First-principles data

[GGA-PBE] 2H-Au, silver on a lattice site, 1 out of 36 (remark: doubtful): density of states within about 0.4 eV of the Fermi level = 0.279 states/eV per atom
[LDA] zircon-type ZrSiO4 (110) surface, d_slab = 9.3 Å: calculated band gap = 4.38 eV [experiment: bulk ZrSiO4 (body-centred tetragonal, I41/amd): band gap 6.5 eV (approximate experimental value)]
[r²SCAN] LaOBiS2, two-dimensional (2D) nanosheet: calculated band gap = 1.15 eV
[GGA-PBEsol] trigonal calcium silver gallium antimonide (CaAgGaSb2) (space group P3m1), (11-20) surface plane, d_slab = 4.5 Å: mean distance to the nearest neighbour = 2.738 Å, distance between the film's outermost nuclei = 3.337 Å, shortest distance between two atoms = 2.625 Å
[GGA-PBE] rhombohedral hafnium zirconium selenide (HfZr4Se10) (space group R-3m), (10-11) surface plane, d_slab = 8.5 Å: ionization potential = 5.48 eV
[GGA-PBEsol] tetragonal SrGa4 intermetallic (space group I4/mmm), (100) surface plane, d_slab = 4.4 Å (remark: doubtful): density of states within about 0.2 eV of the Fermi level = 0.576 states/eV per atom
[GGA-PBEsol] A15 PtNb3 (space group Pm-3n), iron substituting for platinum, doped with 12.5% iron: lattice constant a = 5.115 Å, mean distance from the doped site to its 12 nearest neighbours = 2.814 Å, change in volume per atom = -0.660 %
[GGA-PBE] Na2HCl (space group R-3m), (11-20) surface, 5.6 Å film: ionization potential = 4.60 eV